1. reaction AlCpI2* → AlI2* + (Cp)* on Al/Co-terminated CoAl(110): harmonic transition-state theory on r²SCAN+rVV10//rev-vdW-DF2 (remark: the same calculation in rev-vdW-DF2 missed its lab check on barriers; the energy of spin polarization is rev-vdW-DF2's; the barrier may be far too high, as the path may not begin at the reactant's lowest pose; only an estimate, as no saddle converged; the slab's lower magnetic state isn't used) log10 of the reaction probability per incident gas molecule at 300 °C 0.0